First-principles data

formula, space group, functional, result
AuTaF6, "R-3, rhombohedral", r2SCAN shifted to the HSE06 gap with spin–orbit coupling, refractive index extrapolated to infinite wavelength 1.61; clamped-ion dielectric permittivity ε(∞) 2.61; real refractive index (589 nm) 1.64; birefringence Δn at long wavelengths 0.043; birefringence (λ = 589 nm) 0.052; Abbe's number 28
P2Br4, P-1, HSE, calculated minimum direct band gap 2.97 eV; calculated electronic band gap Eg with SOC included 2.89 eV